DFT-r2SCAN gives Sc on the Hf site in HfPdSi (#62) (site fraction 1/8) a substitution energy of -0.07 eV.

DFT-HSE06 gives Y substituting for La in orthorhombic LaGaO3 (Pnma) (1 in 8) (remark: doubtful: it includes the strain energy of another functional's geometry) a substitution energy of 0.07 eV.

vdW-DF2 predicts that Cu on the Si site in B20 CoSi (site fraction 1/16) (remark: doubtful: it includes the strain energy of another functional's geometry) has a substitution energy of 0.80 eV.

DFT-PBEsol predicts that Zn on the Cu site in sulvanite-type Cu₃VSe₄ (site fraction 1/12) has a substitution energy of 0.27 eV.

DFT-PBEsol gives Ge on the B site in Ga₂AlBN₄ (#111) (site fraction 1/4) a substitution energy of 2.53 eV.

DFT-PBEsol predicts that Ge on the C site in LaCo₃CuC (#191) (site fraction 1/6) has a substitution energy of 1.77 eV.

PET-OMAD-S (machine-learned potential) predicts that Pb substituting for In in TaRu2In (P4/mmm) (1 in 8) has a substitution energy of 1.43 eV.

DFT-PBEsol gives Sn on the Al site in L21 TiCu₂Al (site fraction 1/8) a substitution energy of 0.75 eV.

BEEF-vdW predicts that Mg on the Ag site in Pt₃Ag (#139) (site fraction 1/8) has a substitution energy of -2.33 eV.

DFT-HSE06 gives Y on the Ba site (18-fold site) in Ba₃Ga₅ (#194) (site fraction 1/12) a substitution energy of 1.10 eV.

DFT-HSE06 predicts that Mg on the Y site in B1 YN (site fraction 1/16) (remark: doubtful: it includes the strain energy of another functional's geometry) has a substitution energy of 4.28 eV.

DFT-r2SCAN predicts that Cs on the Ba site (site 1 of 2) in Ba₂ZnO₃ (#15) (site fraction 1/8) has a substitution energy of 4.24 eV.

DFT-r2SCAN gives In on the Ge site in inverse Heusler Mn₂CoGe (#216) (site fraction 1/8) (remark: doubtful: the run may have ended in a false, metastable or unconverged electronic or spin state) a substitution energy of 0.22 eV.

DFT-HSE06 gives Tl on the In site in La₃In₄Ge (#140) (site fraction 1/16) a substitution energy of 0.17 eV.

PET-OMAD-S (machine-learned potential) predicts that Cl on the Se site (site 4 of 7) in Hf₃Ta₂S₃Se₇ (#156) (site fraction 1/21) (remark: doubtful: it includes the strain energy of another functional's geometry) has a substitution energy of -0.72 eV.

PET-OMat-S (machine-learned potential) gives Se on the Sb site (site 2 of 2) in Sc₄AsSb₃ (#65) (site fraction 1/12) a substitution energy of -1.61 eV.

r2SCAN+rVV10 gives Zn on the Pt site (5-fold site) in CaPt₂GaSi (#67) (site fraction 1/12) (remark: doubtful: it includes the strain energy of another functional's geometry) a substitution energy of 1.48 eV.

r2SCAN+rVV10 predicts that Sb on the Nb site in 211 MAX phase Nb₂AlC (site fraction 1/16) has a substitution energy of 4.92 eV.

DFT (LDA) predicts that Ta on the Zr site in BaZrO₃ (#74) (site fraction 1/8) (remark: doubtful: it includes the strain energy of another functional's geometry) has a substitution energy of 1.83 eV.

DFT-r2SCAN predicts that Ce on the La site in LaAlWO₆ (#149) (site fraction 1/6) has a substitution energy of 0.23 eV.

DFT-PBEsol gives vanadium on the Cr site in Sc₂CrH₆ (#225) (site fraction 1/4) a substitution energy of 1.00 eV.

DFT-r2SCAN gives Ru on the Ti site in L12 TiRh₃ (site fraction 1/8) a substitution energy of 2.61 eV.

DFT-PBEsol gives Pb substituting for Al in LaAg3Al2 (P6/mmm) (1 in 12) a substitution energy of 1.02 eV.

MACE-MPA-0+D3(BJ) (machine-learned potential) gives Pb on the Sn site in SnHgS₂ (#164) (site fraction 1/9) a substitution energy of 0.73 eV.